Calculated properties

transition state of the gas-phase addition WO2Cl2 + SiH3N(CH3)2 → WO(N(CH3)2)(SiH3O)Cl2, singlet path / ωB97X-D3(BJ) / breaking Si–N bond length 2.00 Å / Si–N Mayer BO (bond being broken) 0.61 / W···N separation in the nascent bond 2.14 Å / Mayer bond order (MBO) of the W–N bond being formed 0.64 / Si···O separation in the nascent bond 1.86 Å / Mayer bond order (MBO) of the Si–O bond being formed 0.64
first intermediate in the wet etching of silicon nitride by HF2⁻(aq), modeled as Si-N bond breaking in the SiF3-NHSi(NH2)3 cluster, 3 further explicit waters, etchant at 1 mol/L, associative path; at this point: adduct / B3LYP-D4/C-PCM / Si(central)–N(leaving) bond length 1.722 Å
second transition state in the aqueous cleavage of the Si-N bond of Si(SiH3)(NH2)2-NHSiH3 (a cluster model of silicon-rich nitride) by HF with H3O⁺, 3 further explicit waters, etchant at 1 mol/L, its parts already together, associative path; at this point: 2 H transfers / B3LYP-D4/C-PCM / Si(central)–N(leaving) bond length 1.717 Å / modulus of the imaginary frequency ω_i 637 cm^-1
intermediate in the aqueous cleavage of the Si-N bond of SiF3-NHSiH3 (a cluster model of silicon nitride) by OH⁻, 1 further explicit water, etchant at 1 mol/L, associative path; at this point: adduct / B3LYP-D4/C-PCM / Si(central)–N(leaving) bond length 1.725 Å / new Si–O bond length 1.686 Å / angle θ between the newly formed bond and the bond to the leaving group (LG) 125 degrees
TS1 for H3PO4 cleavage of the Si-N bond in Si(OH)F2-NHSiH3, a Si3N4 cluster model, in the presence of H3O⁺ in water, 3 further explicit waters, etchant at 1 mol/L, its parts already together, associative path; at this point: Si-O forms / B3LYP-D4/C-PCM / Si(central)–N(leaving) bond length 1.685 Å / modulus of the imaginary frequency ω_i 114 cm^-1 / interatomic distance r(Si-O) for the developing bond 2.373 Å / angle between the incoming and leaving groups at the reaction center 81 degrees
intermediate no. 3 in the aqueous NH3 reaction that cleaves the Si-N bond of Si(NHSiH3)3-NH2, a silicon-nitride cluster model, 3 further explicit waters, etchant at 1 mol/L, associative path; at this point: adduct / B3LYP-D4/C-PCM / Si(central)–N(leaving) bond length 2.042 Å / new Si–O bond length 1.811 Å / angle θ between the newly formed bond and the bond to the leaving group (LG) 82 degrees
second transition state (TS2) for breaking the Si-N bond of the Si3N4 model cluster Si(NH2)(OH)2-NH2 with H2PO4⁻(aq), 3 further explicit waters, etchant at 1 mol/L, associative path; at this point: H transfer / B3LYP-D4/C-PCM / Si(central)–N(leaving) bond length 1.979 Å / modulus of the imaginary frequency ω_i 704 cm^-1
first transition state in the aqueous cleavage of the Si-N bond of Si(OSi(OH)3)(OH)2-NHSiH3 (a cluster model of nitride with silica on it) by HF with HCl, 3 further explicit waters, etchant at 1 mol/L, its parts already together, associative path; at this point: Si-F forms and H transfer / B3LYP-D4/C-PCM / Si(central)–N(leaving) bond length 1.862 Å / modulus of the imaginary frequency ω_i 234 cm^-1 / interatomic distance r(Si-F) for the developing bond 2.312 Å / angle between the incoming and leaving groups at the reaction center 175 degrees
TS3 (Si–N bond cleavage by H3PO4, Si nitride model cluster Si(NHSiH3)(NH2)2-NH2, aqueous phase), 3 further explicit waters, etchant at 1 mol/L, associative path; at this point: H transfer / B3LYP-D4/C-PCM / Si(central)–N(leaving) bond length 1.799 Å / modulus of the imaginary frequency ω_i 933 cm^-1
the third intermediate in the aqueous cleavage of the Si-N bond of Si(NH2)2(OH)-NHSiH3 (a cluster model of silicon nitride) by HF2⁻, 2 further explicit waters, etchant at 1 mol/L, associative path; at this point: adduct / B3LYP-D4/C-PCM / Si(central)–N(leaving) bond length 1.997 Å
second transition state in the aqueous cleavage of the Si-N bond of Si(NHSiH3)2(NH2)-NH2 (a cluster model of silicon nitride) by HO2⁻ (keeping its O-O bond), 3 further explicit waters, etchant at 1 mol/L, associative path; at this point: H transfer / B3LYP-D4/C-PCM / Si(central)–N(leaving) bond length 1.757 Å / modulus of the imaginary frequency ω_i 1041 cm^-1
second intermediate in the aqueous cleavage of the Si-N bond of Si(NHSiH3)(NH2)2-NHSiH3 (a cluster model of silicon nitride) by F⁻ with NH4⁺, 3 further explicit waters, etchant at 1 mol/L, its parts already together, associative path; at this point: adduct / B3LYP-D4/C-PCM / Si(central)–N(leaving) bond length 2.055 Å / new Si–F bond length 1.723 Å / angle θ between the newly formed bond and the bond to the leaving group (LG) 179 degrees
second saddle point on the aqueous acid-hydrolysis pathway of the Si-N bond in Si(OH)3-NHSiH3, a Si3N4 cluster model, with H3O⁺, 2 further explicit waters, etchant at 1 mol/L, associative path; at this point: Si-N breaks and H transfer / B3LYP-D4/C-PCM / Si(central)–N(leaving) bond length 2.387 Å / modulus of the imaginary frequency ω_i 177 cm^-1
third intermediate in the aqueous cleavage of the Si-N bond of Si(OSiH3)(NH2)2-NHSiH3 (a cluster model of silicon oxynitride) by H3PO4 with H3O⁺, 3 further explicit waters, etchant at 1 mol/L, its parts already together, associative path; at this point: adduct / B3LYP-D4/C-PCM / Si(central)–N(leaving) bond length 1.773 Å
intermediate no. 3 in the aqueous HF reaction that cleaves the Si-N bond of Si(NH2)2(OH)-NHSiH3, a silicon-nitride cluster model, 2 further explicit waters, etchant at 1 mol/L, associative path; at this point: adduct / B3LYP-D4/C-PCM / Si(central)–N(leaving) bond length 1.729 Å
transition state of the gas-phase addition MoO2Cl2 + SiH3N(CH3)2 → MoO(N(CH3)2)(SiH3O)Cl2, singlet path / ωB97X-D3(BJ) / breaking Si–N bond length 2.00 Å / Si–N Mayer BO (bond being broken) 0.57 / Mo···N separation in the nascent bond 2.15 Å / Mayer bond order (MBO) of the Mo–N bond being formed 0.63 / Si···O separation in the nascent bond 1.83 Å / Mayer bond order (MBO) of the Si–O bond being formed 0.66